[MS-B86bl] YbMn2Pb2 (I4/mmm) (remark: not the ground state; doubtful: it relaxed to a cell whose proportions differ from the given one's by over 8%): V/N = 25.3 Å³ per atom